We ran r2SCAN on Tb2Ru2O7 (space group Fd-3m) and found that its E$_{f}$ is -2.47 eV/atom.

We ran r2SCAN on LuGa3O6 (space group Pna21) and found that its E$_{f}$ is -2.52 eV/atom.

When AlGeBO5 (space group Pnnm) is calculated with r2SCAN+U, the E$_{f}$ is -2.59 eV/atom.

When CoMo$_{3}$S$_{8}$ (space group P3m1) is calculated with r2SCAN, the E$_{f}$ is -0.80 eV/atom.

We ran r2SCAN on magnesium zirconium trioxide (space group R3c) and found that its E$_{f}$ is -3.39 eV/atom.

We ran r2SCAN on GaSiO$_{2}$ (space group R-3m) and found that its E$_{f}$ is -1.94 eV/atom.

When Ta$_{3}$CoB$_{4}$ (space group Cmcm) is calculated with r2SCAN, the E$_{f}$ is -0.74 eV/atom.

We ran r2SCAN on LaCuZrN$_{2}$ (space group Pm) and found that its E$_{f}$ is -1.35 eV/atom.

When SrLa$_{2}$GeO$_{6}$ (space group Cmcm) (without spin polarization) is calculated with r2SCAN+U, the E$_{f}$ is -3.02 eV/atom.

When Ta4Mn5CoAl2 (space group C2/m) is calculated with r2SCAN, the E$_{f}$ is -0.24 eV/atom.

We ran r2SCAN+rVV10 on WBi$_{3}$ (space group R-3m) and found that its E$_{f}$ is 0.37 eV/atom.

We ran r2SCAN+U on BiFe$_{2}$CrO$_{6}$ (space group R3) and found that its E$_{f}$ is -1.71 eV/atom.

We ran r2SCAN+rVV10 on Nb$_{9}$O$_{21}$(AsO$_{4}$) (space group I-4) and found that its E$_{f}$ is -2.78 eV/atom.

When Ta$_{2}$OsSi (space group P4$_{2}$/n) is calculated with PBEsol, the E$_{f}$ is -0.51 eV/atom.

We ran r2SCAN on NbMnP (space group Pnma) and found that its E$_{f}$ is -0.86 eV/atom.

When Y4ZrSi (space group C2/m) is calculated with r2SCAN, the E$_{f}$ is -0.26 eV/atom.